Computed values

According to RPBE//rev-vdW-DF2, Rh(hfac)(CO)2 adsorbed on Rh(211) precovered with 5.6 Al per nm² (1.78 nm² cell, hfac: hexafluoroacetylacetonate) (remark: the same calculation in rev-vdW-DF2 missed its lab check on clean surfaces; it may split as it lands; it binds differently on the clean surface) has a change in adsorption energy from the clean surface (positive if weaker) of -1.42 eV.

At the r2SCAN+rVV10//rev-vdW-DF2 level, adsorbed CH2OH on the ruthenium (0001) surface already bearing 1.9 methylcyclopentadienyl groups per square nanometer (cell cross-section 1.59 nm^2) (remark: the same calculation in rev-vdW-DF2 missed its lab check on clean surfaces; the clean surface's cell may differ in width) shows a change in adsorption energy from the clean surface (positive if weaker) of 0.13 eV.

At the rev-vdW-DF2 level, H2O/Ir(111) with 1.9 EtCp nm⁻² preadsorbed (cell cross-section 1.61 nm^2) (remark: this method missed its lab check on clean surfaces; the clean surface's cell may differ in width; it binds differently on the clean surface) shows a change in adsorption energy from the clean surface (positive if weaker) of 0.04 eV.

According to optB88-vdW//rev-vdW-DF2, H2 on ethylbenzene-modified Mo(321) (1.8 ethylbenzene molecules nm⁻²) (1.67 nm² cell, PhEt: ethylbenzene) (remark: the same calculation in rev-vdW-DF2 missed its lab check on clean surfaces; it may split as it lands; the clean surface's cell may differ in width) has a change in adsorption energy from the clean surface (positive if weaker) of 0.14 eV.